{"compound": "monoclinic ZrO2", "space_group": "P21/c", "system": "Au on Zr's site, charge 0, spin 1/2, about C1 symmetry, nucleus: Zr with 7 O at 2.06 to 2.25 Å, 4.77 Å from the atom with the most spin", "method": "PBEsol on HSE06 geometries", "remark": "this charge is never the stable one", "quadrupole interaction constant eQV_zz/h for zirconium-91 [MHz]": -31.9, "N↑ − N↓ in the atom's Voronoi cell [electrons]": 0.002}